Calculated properties

[transition-state theory with Eckart tunneling on r2SCAN-D4//ωB97X-D3(BJ)] gas-phase protolysis WH2Cp2 + (CH3)3CNH2 → WH((CH3)3CNH)Cp2 + H2 (remark: the same calculation in ωB97M-V missed its lab check on rates): base-10 logarithm of the limiting high-pressure rate constant k∞ in cm³ molecule⁻¹ s⁻¹ at 100 °C = -51.9, base-10 logarithm of the limiting high-pressure rate constant k∞ in cm³ molecule⁻¹ s⁻¹ at 200 °C = -44.2, base-10 logarithm of the limiting high-pressure rate constant k∞ in cm³ molecule⁻¹ s⁻¹ at 300 °C = -39.1, base-10 logarithm of the limiting high-pressure rate constant k∞ in cm³ molecule⁻¹ s⁻¹ at 400 °C = -35.5
[transition-state theory with Eckart tunneling on r2SCAN-D4//ωB97X-D3(BJ)] the gas-phase protolysis Hf(N(CH3)2)3Cp + CH3OH → Hf(N(CH3)2)2(CH3O)Cp + HN(CH3)2 (remark: the same calculation in ωB97M-V missed its lab check on rates; a lower saddle may exist; overstated, as the saddle lies below the reactants): base-10 logarithm of the limiting high-pressure rate constant k∞ in cm³ molecule⁻¹ s⁻¹ at 100 °C = -12.7, base-10 logarithm of the limiting high-pressure rate constant k∞ in cm³ molecule⁻¹ s⁻¹ at 200 °C = -13.3, base-10 logarithm of the limiting high-pressure rate constant k∞ in cm³ molecule⁻¹ s⁻¹ at 300 °C = -13.7, base-10 logarithm of the limiting high-pressure rate constant k∞ in cm³ molecule⁻¹ s⁻¹ at 400 °C = -13.9
[transition-state theory with Eckart tunneling on ωB97M-V//ωB97X-D3(BJ)] gas-phase reaction Ti(NH2)Br3 + NH3 → Ti(NH2)2Br2 + HBr (remark: this method missed its lab check on rates): base-10 logarithm of the limiting high-pressure rate constant k∞ in cm³ molecule⁻¹ s⁻¹ at 100 °C = -21.9, base-10 logarithm of the limiting high-pressure rate constant k∞ in cm³ molecule⁻¹ s⁻¹ at 200 °C = -20.3, base-10 logarithm of the limiting high-pressure rate constant k∞ in cm³ molecule⁻¹ s⁻¹ at 300 °C = -19.1, base-10 logarithm of the limiting high-pressure rate constant k∞ in cm³ molecule⁻¹ s⁻¹ at 400 °C = -18.3
[transition-state theory with Eckart tunneling on ωB97M-V//ωB97X-D3(BJ)] Si(CH3)4 + NH2 → Si(CH2)(CH3)3 + NH3 (abstraction, gas phase): base-10 logarithm of the limiting high-pressure rate constant k∞ in cm³ molecule⁻¹ s⁻¹ at 100 °C = -16.3, base-10 logarithm of the limiting high-pressure rate constant k∞ in cm³ molecule⁻¹ s⁻¹ at 200 °C = -15.7, base-10 logarithm of the limiting high-pressure rate constant k∞ in cm³ molecule⁻¹ s⁻¹ at 300 °C = -15.1, base-10 logarithm of the limiting high-pressure rate constant k∞ in cm³ molecule⁻¹ s⁻¹ at 400 °C = -14.7